Formula; Symmetry; Theory; Incompressibility [GPa]
Ta4VFe; C2/m; SevenNet-0 (machine-learned potential); 228